{"formula": "(11-20)-oriented In3P2As surface", "sg": "P3m1, #156", "case": "4.2 Å thick film", "xc": "DFT-HSE06", "ionization potential [eV]": 5.64}
{"formula": "cubic diamond (carbon)", "case": "(110) surface plane, hydrogen-terminated film, 3.8 Å thick", "xc": "DFT-r2SCAN", "ionization potential [eV]": 3.91}
{"formula": "arsenic triselenide (As2Se3)", "sg": "C2/m, #12", "case": "two-dimensional structure, N = 4 layers", "xc": "PBE+rVV10L", "ionization potential [eV]": 5.12}
{"formula": "(110)-oriented rock-salt magnesium oxide surface", "case": "13.4 Å thick film", "xc": "DFT-PBE", "ionization potential [eV]": 4.63, "expt.": "MgO (Fm-3m): ionisation energy = 9.1 eV (UPS)"}
{"formula": "(100)-oriented SrBiO2Cl surface", "sg": "Cmcm, #63", "case": "5.7 Å thick film", "xc": "r²SCAN+D3(BJ)", "ionization potential [eV]": 6.37}
{"formula": "PbSnO2", "sg": "P4/nmm, #129", "case": "two-dimensional structure, N = 3 layers", "xc": "revPBE+D3(BJ)", "remark": "doubtful", "ionization potential [eV]": 3.14}
{"formula": "Al2O3", "sg": "R3m", "case": "(11-20) surface, 4.5 Å film", "xc": "DFT-PBEsol", "ionization potential [eV]": 6.44}
{"formula": "zinc-blende HfC", "sg": "F-43m", "case": "(110) surface, 7.1 Å film", "xc": "DFT (LDA)", "ionization potential [eV]": 3.65}